| Compound | Space group | Method | Result |
|---|---|---|---|
| PrPS4 | I41/acd | DFT (r2SCAN) | mean Bader charge (Pr) 2.02 e; mean Bader charge (P) 1.64 e; mean Bader charge (S) -0.92 e |
| HfAs2 (hafnium diarsenide) | Pnma, No. 62 | DFT (r2SCAN) | mean Bader charge (Hf) 1.77 e; mean Bader charge (As) -0.88 e |
| Zr2NiZn6 | P-3m1 | DFT (r2SCAN) | mean Bader charge (Zr) 1.42 e; mean Bader charge (Ni) -0.53 e; mean Bader charge (Zn) -0.38 e |
| BaGa2Te4 (barium gallium telluride) | P4/nbm, No. 125 | r²SCAN+rVV10 | mean Bader charge (Ba) 1.44 e; mean Bader charge (Ga) 0.71 e; mean Bader charge (Te) -0.72 e |
| CsCl-type YSb | Pm-3m | r²SCAN+rVV10 | mean Bader charge (Y) 1.61 e; mean Bader charge (Sb) -1.61 e |
| V-Mo-Ru compound V2MoRu | Fm-3m, No. 225 | DFT (r2SCAN) | mean Bader charge (V) 0.93 e; mean Bader charge (Mo) -0.40 e; mean Bader charge (Ru) -1.45 e |
| Ti-Co-Al compound Ti2Co4Al3 | P-3m1, No. 164 | DFT (r2SCAN) | mean Bader charge (Ti) 1.33 e; mean Bader charge (Co) -1.57 e; mean Bader charge (Al) 1.21 e |
| Cu3Co3Se8 (copper cobalt selenide) | R-3m, No. 166 | DFT (r2SCAN) | mean Bader charge (Cu) 0.48 e; mean Bader charge (Co) 0.60 e; mean Bader charge (Se) -0.40 e |
| Ca-Cu-Zn compound CaCuZn | Pnma, No. 62 | DFT (r2SCAN) | mean Bader charge (Ca) 1.34 e; mean Bader charge (Cu) -0.82 e; mean Bader charge (Zn) -0.52 e |
| Ca2Ir7Al12 | P-6 | DFT (r2SCAN) | mean Bader charge (Ca) 1.41 e; mean Bader charge (Ir) -3.73 e; mean Bader charge (Al) 1.94 e |
| BaEu2PdO5 (barium europium palladium oxide) | P4/mbm, No. 127 | DFT (r2SCAN) | mean Bader charge (Ba) 1.55 e; mean Bader charge (Eu) 1.99 e; mean Bader charge (Pd) 0.78 e; mean Bader charge (O) -1.26 e |
| Sm-Cu-Ga compound SmCuGa3 | I4mm, No. 107 | DFT (r2SCAN) | mean Bader charge (Sm) 1.51 e; mean Bader charge (Cu) -0.62 e; mean Bader charge (Ga) -0.30 e |